Calculated properties

We ran r²SCAN+rVV10 on a free-standing (001) film of 6 cation layers cut from polar orthorhombic (Pca21) ZrO2 (polar axis c, 1×2 cell, with 2 × (OH⁻ added on the positive face and H⁺ added on the negative face), doped with 1 Mg for Zr and 1 O vacancy per 53 Å² cell, dopants in the outermost cation layer at the polarization's positive face) (remark: not checked against measurements; the doped film is only metastable; includes a lasting rearrangement of the host) and found that its solution energy (taking up rock-salt MgO and giving off monoclinic ZrO2) is 0.443 eV per Mg.